Simulation summary

Q: What does r2SCAN give for monoclinic Er3AmS6 (space group P2_1/m, #11)?
A: The site moments without 4f moments (Am) is 5.93 μB.

Task: estimate the r2SCAN result for Y2Co3Ru3B4 (space group P2/m).
Answer: magnetisation 0.080 T and spin polarisation at Fermi level -7 %

Q: What does r2SCAN give for tetragonal CuAuGa (space group P4_2/mmc, #131)?
A: The width of hyperbolic range is 0.00 eV and the mean interband ε2 from 800 to 2500 nm is 29.

Task: estimate the r2SCAN result for tetragonal SrTcPH (space group P4/nmm, #129).
Answer: volume 17.4 Å³ per atom

Task: estimate the r2SCAN result for monoclinic SrInSi (space group C2/m, #12).
Answer: density 4.84 g/cm³

Q: What does r2SCAN give for orthorhombic Mn2Co (space group Pnma, #62)?
A: The bulk modulus is 111 GPa.

Task: estimate the r2SCAN result for monoclinic Eu2RhH7 (space group C2/c, #15).
Answer: plasma frequency 0.23 eV, rms Fermi velocity 0.64 ×10⁵ m/s, resistivity times mean free path 779 ×10⁻¹⁶ Ω m², lowest plasma frequency 0.15 eV, highest plasma frequency 0.29 eV and resistivity times mean free path along best axis 530 ×10⁻¹⁶ Ω m²

Q: What does r2SCAN give for hexagonal Ba4Zn3Ge5 (space group P-6m2, #187)?
A: The plasma frequency is 2.97 eV, the rms Fermi velocity is 6.21 ×10⁵ m/s, the resistivity times mean free path is 36.9 ×10⁻¹⁶ Ω m², the lowest plasma frequency is 0.21 eV, the highest plasma frequency is 3.63 eV and the resistivity times mean free path along best axis is 24.7 ×10⁻¹⁶ Ω m².

Q: What does r²SCAN+U+rVV10 give for trigonal CsErMnCl6 (space group P312, #149)?
A: The net moment without 4f moments is 5 μB per formula unit and the magnetisation without 4f moments is 0.20 T.

Task: estimate the r2SCAN result for Sr4MgGa3 (space group Pmm2).
Answer: mean Bader basin volume (Sr) 24.8 Å³, mean Bader basin volume (Mg) 35.1 Å³ and mean Bader basin volume (Ga) 44.0 Å³

Q: What does r2SCAN give for tetragonal MgHf2Ag (space group P4mm, #99)?
A: The states at the Fermi level per eV per atom of its element (Hf 5d) is 0.37 and the states at the Fermi level per eV per atom of its element (Ag 4d) is 0.027.

Task: estimate the r2SCAN result for Ca2FeIr2 (space group Immm).
Answer: resistivity times mean free path along worst axis 48.0 ×10⁻¹⁶ Ω m²